DFT results

clean (110) surface of NiAl, surface Ni atom (bonded to 6 Al and 3 Ni, and to C of the adsorbate; 0.1 Å below the adsorbate-free surface's top heavy atom; one of 2 alike) beside reacted Cr(CO)6 (split into C5CrO5 (on Al and Ni) and CO (on Ni)), 1.08 nm⁻² coverage by r2SCAN ΔSCF on r2SCAN+rVV10 geometries (remark: its lab check passed, but had no case like this; other products may be lower) -> Ni 2p3/2 binding energy (referenced to the Fermi level, calibrated to one measured line) 852.94 eV, ΔEB(Ni 2p3/2) relative to the substrate line 0.07 eV, initial-state contribution to the Ni 2p3/2 core-level shift relative to the substrate peak 0.21 eV, core-hole screening contribution to the Ni 2p3/2 BE shift relative to the substrate signal -0.14 eV
bare NiSi(010), in the setting Pnma, whose b is the shortest axis, surface Ni atom (bonded to H and 4 Si, and to Si of the adsorbate; 0.1 Å above the adsorbate-free surface's top heavy atom) beside reacted trisilylamine (split into H7NSi3 (on Ni and Si), H (on Si) and H (on Ni)), coverage 0.89 per nm² by RPBE ΔSCF on r2SCAN+rVV10 geometries (remark: its lab check passed, but had no case like this; the thin slab distorts; the surface is metastable, as it has a lower form; its calibration, in a metal, may not carry over; other products may be lower) -> Ni 2p3/2 binding energy (referenced to the Fermi level, calibrated to one measured line) 853.19 eV